bare Ta(110), surface Ta atom (bonded to H and 10 Ta; level with the adsorbate-free surface's top heavy atom; one of 5 alike) beside reacted Si2H6 (split into H2Si2 (on Ta) and 4 × H (on Ta)), coverage 0.81 per nm² by r2SCAN+rVV10 (remark: other products may be lower) → bond length Ta-H 1.98 Å, shortest bond length Ta-Ta 2.75 Å, longest bond length Ta-Ta 3.26 Å